Formula & System & Functional & Remark & ΔE vs. monoclinic (P2_1/c) [meV per formula unit] \\
\hline
tetragonal P42/nmc Hf$_{0.5}$Zr$_{0.5}$O$_2$ with La and P substituting 9.38% and 9.38% of the cations, respectively & relaxed lattice parameters and positions (zero stress), one Hf$_{13}$Zr$_{13}$La$_3$P$_3$O$_{64}$ SQS, no configurational averaging & r2SCAN+rVV10 & this method missed its lab check; the tetragonal cell is distorted, and is tetragonal only on average & -144.7 \\